| formula | symmetry | case | functional | remark | result |
|---|---|---|---|---|---|
| Nb2Pd | P4/nmm | at 2 GPa | DFT (PBEsol) | without LO-TO splitting | top optical phonon 248 cm-1 |
| TiSi$_{3}$C$_{4}$ | P$\bar{4}$m2 | - | PET-MAD-S 1.6 (machine-learned potential) | - | lowest optical phonon at the zone centre (negative if imaginary) 196.4 cm⁻¹ |
| HgSb$_{2}$S$_{4}$ | C2/m | - | hybrid DFT (HSE06) | - | volume 26.6 Å³/atom |
| intermetallic Zr$_{6}$Cr$_{3}$Ir$_{2}$Au | Cmmm | - | DFT (PBEsol) | - | theoretical band gap 0.00 eV |
| Nb$_{2}$Mo$_{2}$CN$_{3}$ | P3m1 | - | LDA (VWN) | - | density of states within about 0.2 eV of the Fermi level 0.268 states/eV per atom |
| Sc2GaC | R3m | - | DFT (r2SCAN) | - | density of states within about 0.2 eV of the Fermi level 0.466 states/eV per atom; mean Fermi velocity 3.410 10⁵ m/s; Drude plasma energy (mean over directions) 3.567 eV; Drude plasma energy (in the basal plane) 4.204 eV; Drude plasma energy (along c) 1.682 eV; resistivity times mean free path, ρλ (mean over directions) 23.88 10⁻¹⁶ Ω m² |
| Bi$_{4}$Se$_{4}$I$_{3}$Cl | Cm | - | PET-MAD-S 1.6+D3(BJ) (machine-learned potential) | - | shear modulus (Hill average) 11.37 GPa; Young's modulus (Hill average) 28.68 GPa; highest zone-centre vibration of the computed cell 189.5 cm⁻¹; energy of mixing from BiSeI and BiSeCl in the P63mc structure 5.452 meV/atom; Poisson's ratio (Hill average) 0.261 |
| rubidium chromium fluoride (RbCrF$_{6}$) | R$\bar{3}$ | biaxially strained by -1.2% in the (0001) plane | HSEsol | - | theoretical band gap 2.81 eV |
| Ag$_{2}$Ga$_{2}$S$_{3}$Se | C2 | - | DFT (PBEsol) | doubtful: two programs disagree under PBEsol; without LO-TO splitting | top optical phonon 346 cm-1 |
| intermetallic Ba$_{2}$CuZn | R3m | under 3 GPa pressure | DFT (r2SCAN) | without LO-TO splitting | top optical phonon 163 cm-1 |
| RaMgPH | P3m1 | biaxially strained by +1% in the (0001) plane | DFT (r2SCAN) | without LO-TO splitting | top optical phonon 1027 cm-1 |
| InPS3 | Cmc21 | - | HSE06+D3(BJ) | - | mean electron mass 0.33 m_e |
| Al3B2P3As2 | R3m | -1.5% biaxial strain in the (0001) plane | DFT (r2SCAN) | - | energy relative to the unstrained cell 5.341 meV/atom; mean in-plane stress, positive in tension -3.283 GPa |
| TaCoIr2 | I-4m2 | - | DFT (PBEsol) | - | density of states within about 0.2 eV of the Fermi level 0.905 states/eV per atom; mean Fermi velocity 2.709 10⁵ m/s; shear modulus (Hill average) 162.4 GPa; Young's modulus (Hill average) 416.5 GPa; elastic constant C11 473.1 GPa; elastic constant C12 261.7 GPa |
| In2Ga5P3As4 | R3m | - | PET-OMAD-S (machine-learned potential) | - | bulk modulus 65 GPa |
| calcium scandium gallium oxide (Ca$_{4}$ScGa$_{5}$O$_{13}$) | I$\bar{4}$ | - | DFT (r2SCAN) | doubtful: the cells may differ in a second way, such as a distortion that only some of them made, so their differences needn't come from the stated change | volume 15.3 Å³/atom |